Within DD-PBE0 on HSE06 geometries, Fe on Ga's site next to interstitial Li in wurtzite GaN (P63mc) (charge 0, spin 2, about Cs symmetry, nucleus: Ga with 4 N at 1.92 to 2.00 Å and 1 Li at 2.36 Å, 3.39 Å from the atom with the most spin, mean of 2 alike) (remark: the isotropic part lacks core polarization) is found to have an isotropic hyperfine parameter a(⁶⁹Ga) of 6.01 MHz and a b(⁶⁹Ga) (axial hf term, A∥ = a + 2b) of 0.56 MHz.